- sulfur (S) [No. 14], uniaxial [001] strain of -2.4%: rev-vdW-DF2 harmonic average of the effective mass of holes over crystal directions 1.111 m₀, strain energy 0.667 meV atom⁻¹, uniaxial normal stress (compression negative) -0.299 GPa
- NaAgTa2N4 [P1]: GGA-PBEsol harmonic average of the effective mass of holes over crystal directions 1.246 m₀
- AlIn3Zn2O8 [No. 166]: LDA (remark: doubtful) harmonic average of the effective mass of holes over crystal directions 1.647 m₀
- bismuth trifluoride (BiF3) [No. 194]: rSCAN harmonic average of the effective mass of holes over crystal directions 1.670 m₀